DFT results

r²SCAN+D3(BJ) gives Ca substituting for Sb in tetradymite-type Sb2SeTe2 [R-3m] (1 in 14) (remark: doubtful) a ΔE_sub of -3.31 eV. hybrid DFT (HSE06) gives Nb substituting for Ta in TaPt9Cu2 [P4/mmm] (1 in 4) a ΔE_sub of 0.30 eV. DFT (PBEsol) predicts that B substituting for C (site 4 of 5) in W2Mo2CrC5 [Amm2] (1 in 25) has a ΔE_sub of 0.79 eV. r²SCAN+SOC gives a substitutional In impurity at the Ta site in anti-CdI2-type Ta2C (sublattice concentration 1/18) (remark: doubtful: it includes the strain energy of another functional's geometry) a ΔE_sub of 3.46 eV. r²SCAN-L gives a substitutional P impurity at the S site (site 1 of 2) in Y4CS3 [I4/mmm, No. 139] (sublattice concentration 1/12) (remark: doubtful: it includes the strain energy of another functional's geometry) a ΔE_sub of 0.90 eV. PET-OMat-S (machine-learned potential) predicts that a substitutional Ca impurity at the Zr site in B1 ZrN (sublattice concentration 1/27) has a ΔE_sub of 0.92 eV. DFT (r2SCAN) predicts that a substitutional P impurity at the O site (site 1 of 6) in Y4Zr3O12 [P-1, No. 2] (sublattice concentration 1/24) has a ΔE_sub of 7.07 eV. SevenNet-0 (machine-learned potential) predicts that a substitutional F impurity at the O site in RbAgO2 [Pmmm, No. 47] (sublattice concentration 1/16) has a ΔE_sub of -1.85 eV. r²SCAN+rVV10 predicts that a substitutional vanadium impurity at the Ga site in MnGaGe [P4/nmm, No. 129] (sublattice concentration 1/8) (remark: doubtful: it includes the strain energy of another functional's geometry) has a ΔE_sub of -0.20 eV. DFT (PBEsol) predicts that a substitutional Pd impurity at the Ag site (next to 8 Ag and 4 Ga) in Ag6GaSn [P4/mmm, No. 123] (sublattice concentration 1/24) (remark: doubtful) has a ΔE_sub of -0.59 eV. DFT (r2SCAN) predicts that a substitutional Pb impurity at the P site in Ru2As3P [Pm, No. 6] (sublattice concentration 1/4) has a ΔE_sub of 2.45 eV. vdW-DF2 predicts that a substitutional Hg impurity at the Al site (site 4 of 5) in InAl5As4Sb2 [P3m1, No. 156] (sublattice concentration 1/20) has a ΔE_sub of 1.77 eV. DFT (PBEsol) predicts that Sb substituting for Te in Cu2HgSiSe2Te2 [C2] (1 in 8) has a ΔE_sub of 0.71 eV. DFT (r2SCAN) predicts that a substitutional Ni impurity at the Co site (site 2 of 2) in Hf3Zr3Co4Si6 [Amm2, No. 38] (sublattice concentration 1/12) has a ΔE_sub of -0.34 eV. DFT (PBEsol) gives a substitutional Nb impurity at the Mo site in Ti3MoRuCo [P4mm, No. 99] (sublattice concentration 1/4) a ΔE_sub of 0.40 eV. r²SCAN+D3(BJ) predicts that Zr substituting for Ba in Ba2BiTaO6 [R-3] (1 in 6) has a ΔE_sub of 1.73 eV. DFT (PBEsol) predicts that a substitutional Ga impurity at the Cu site in Cu2ZnSiS4 [Pmn2_1, No. 31] (sublattice concentration 1/8) has a ΔE_sub of 1.45 eV. r²SCAN+rVV10 predicts that a substitutional vanadium impurity at the Zr site (site 2 of 2) in Lu4Zr3O12 [P-1, No. 2] (sublattice concentration 1/6) (remark: doubtful: it includes the strain energy of another functional's geometry) has a ΔE_sub of 3.94 eV. MACE-MPA-0+D3(BJ) (machine-learned potential) predicts that a substitutional Nb impurity at the Mo site (next to 2 S, 3 Se and 1 Te) in Mo4S2Se5Te [Pm, No. 6] (sublattice concentration 1/16) has a ΔE_sub of -0.46 eV. SevenNet-0 (machine-learned potential) gives S substituting for N in Sr3NBi [Pm-3m] (1 in 7) a ΔE_sub of -2.35 eV. DFT (r2SCAN) predicts that a substitutional Mg impurity at the Ti site (next to 12 Co, 2 Ta and 2 Ti) in Ti2TaMoCo8 [Pmm2, No. 25] (sublattice concentration 1/4) (remark: doubtful) has a ΔE_sub of 0.72 eV. SevenNet-0 (machine-learned potential) predicts that P substituting for O (next to 1 Hf, 2 La and 1 Sr) in SrLa2HfO6 [R3] (1 in 18) has a ΔE_sub of 5.57 eV. DFT-LDA predicts that a substitutional vanadium impurity at the Sn site in stannite-type Cu2HgSnSe4 (sublattice concentration 1/5) (remark: doubtful: it includes the strain energy of another functional's geometry) has a ΔE_sub of -0.05 eV. DFT (r2SCAN) gives a substitutional Pt impurity at the Ge site (site 2 of 3) in IrGe4 [P3_121, No. 152] (sublattice concentration 1/24) a ΔE_sub of -0.10 eV.